Calculated properties

## BN (space group F-43m), biaxial ε∥ = -2%, (111) plane
PBEsol results
Poisson's ratio (Hill average): 0.142
longitudinal speed of sound in a polycrystal: 16.49 km/s
transverse speed of sound in a polycrystal: 10.65 km/s
elastic Debye temperature: 1953 K
experiment: unstrained BN (cubic, F-43m): Poisson's ratio = 0.15; unstrained BN (cubic, zinc blende, F-43m): Debye temperature = 1730 K; unstrained BN (zinc blende, F-43m): transverse speed of sound = 11200 m/s (orientational average, inelastic X-ray scattering); unstrained BN (zincblende, F-43m): longitudinal speed of sound = 16420 m/s (orientational average, from measured elastic moduli)

## Al2AuCo (space group Fm-3m), in the CoCuAl2 lattice
PBEsol results
mean distance to the nearest neighbour: 2.500 Å
mean distance from the Au site to its 8 nearest neighbours: 2.500 Å